Calculated properties

r2SCAN meta-GGA predicts that a Ga atom (bonded to 5 O; 3.85 Å from the defect) at interstitial H (charge -1; as H on metal; nearest metals Ga at 1.6 Å, In at 2.0 Å, In at 3.3 Å, Ga at 3.4 Å and Ga at 3.5 Å) in amorphous indium gallium oxide with an atomic In:Ga ratio of 1:5 (remark: not checked against measurements; a learned potential made the glass; usually not the lowest form at this charge; without the cell's charged background, about 0.2 eV higher per unit of positive charge; with the core hole its sign may differ) has an initial-state Ga 1s core-level binding energy shift relative to the Ga average in the defect-free film of -0.43 eV and an initial-state Ga 1s core-level shift (CLS) from the same atom's binding energy in the pristine structure of 0.08 eV. r2SCAN meta-GGA gives a Ga atom (bonded to 4 O; to 5 O without the defect; 2.57 Å from the defect) at interstitial H (charge -1; as H on metal; nearest metals Ga at 1.6 Å, Ga at 2.6 Å, Ga at 2.7 Å, Ga at 2.8 Å and Zn at 2.9 Å) in amorphous gallium zinc oxide with an atomic Ga:Zn ratio of 5:1 (remark: not checked against measurements; a learned potential made the glass; usually not the lowest form at this charge; without the cell's charged background, about 0.2 eV higher per unit of positive charge; with the core hole its sign may differ) an initial-state Ga 1s core-level binding energy shift relative to the Ga average in the defect-free film of 0.30 eV and an initial-state Ga 1s core-level shift (CLS) from the same atom's binding energy in the pristine structure of 0.56 eV. r2SCAN meta-GGA predicts that a Ga atom (neighbours O at 1.86, 1.87 and 1.89 Å; H at 1.52 Å; nearest metal Ga at 3.03 Å; 1.52 Å from the defect) at an O vacancy holding one H (charge -1; as H on metal; the missing O was bonded to 3 Ga; nearest metals Ga at 2.0 Å, Ga at 2.0 Å, Ga at 2.6 Å, In at 3.2 Å and Ga at 3.3 Å) in amorphous In-Ga oxide (In:Ga = 1:2) (remark: not checked against measurements; a learned potential made the glass; metals trap two of the electrons, and in HSE06 such forms are almost never as stable as charge +1; without the cell's charged background, about 0.2 eV higher per unit of positive charge; with the core hole its sign may differ) has an initial-state Ga 1s core-level binding energy shift relative to the Ga average in the defect-free film of -0.47 eV and an initial-state Ga 1s core-level shift (CLS) from the same atom's binding energy in the pristine structure of -0.53 eV. r2SCAN meta-GGA predicts that a Ga atom (bonded to 4 O; 2.24 Å from the defect) at interstitial H (charge -1; as H on metal; nearest metals Ga at 1.7 Å, Zn at 1.8 Å, Ga at 2.2 Å, Zn at 3.0 Å and Ga at 3.1 Å) in amorphous gallium zinc oxide with an atomic Ga:Zn ratio of 2:1 (remark: not checked against measurements; a learned potential made the glass; usually not the lowest form at this charge; without the cell's charged background, about 0.2 eV higher per unit of positive charge; with the core hole its sign may differ) has an initial-state Ga 1s core-level binding energy shift relative to the Ga average in the defect-free film of -0.27 eV and an initial-state Ga 1s core-level shift (CLS) from the same atom's binding energy in the pristine structure of -0.09 eV. r2SCAN meta-GGA predicts that a Ga atom (bonded to 4 O; to 5 O without the defect; 2.31 Å from the defect) at an O vacancy (charge +2; the missing O was bonded to 3 In and 1 Ga; nearest metals In at 2.0 Å, In at 2.1 Å, Ga at 2.3 Å, In at 2.5 Å and Ga at 3.3 Å) in amorphous indium gallium oxide with an atomic In:Ga ratio of 1:1 (remark: not checked against measurements; a learned potential made the glass; without the cell's charged background, about 0.2 eV higher per unit of positive charge; with the core hole its sign may differ) has an initial-state Ga 1s core-level binding energy shift relative to the Ga average in the defect-free film of 0.50 eV and an initial-state Ga 1s core-level shift (CLS) from the same atom's binding energy in the pristine structure of 0.35 eV. r2SCAN meta-GGA predicts that a Ga atom (bonded to 4 O and 1 H; to 4 O without the defect; 1.92 Å from the defect) at interstitial H (charge -1; as H on metal; nearest metals Ga at 1.7 Å, Ga at 1.9 Å, Ga at 2.8 Å, Ga at 2.9 Å and In at 3.3 Å) in In-Ga-Zn oxide (amorphous, 3:2:1 metal atomic ratio) (remark: not checked against measurements; a learned potential made the glass; usually not the lowest form at this charge; without the cell's charged background, about 0.2 eV higher per unit of positive charge; with the core hole its sign may differ) has an initial-state Ga 1s core-level binding energy shift relative to the Ga average in the defect-free film of 0.03 eV and an initial-state Ga 1s core-level shift (CLS) from the same atom's binding energy in the pristine structure of 0.07 eV. r2SCAN meta-GGA gives a Ga atom (bonded to 4 O; 3.78 Å from the defect) at interstitial H (charge -1; as a hydroxyl; nearest metals Zn at 2.4 Å, Ga at 2.4 Å, Zn at 2.4 Å, Zn at 2.6 Å and Ga at 3.2 Å) in amorphous gallium zinc oxide with an atomic Ga:Zn ratio of 1:1 (remark: not checked against measurements; a learned potential made the glass; metals trap two of the electrons; includes a lasting rearrangement of the glass; without the cell's charged background, about 0.2 eV higher per unit of positive charge; with the core hole its sign may differ) an initial-state Ga 1s core-level binding energy shift relative to the Ga average in the defect-free film of -0.07 eV and an initial-state Ga 1s core-level shift (CLS) from the same atom's binding energy in the pristine structure of -0.03 eV.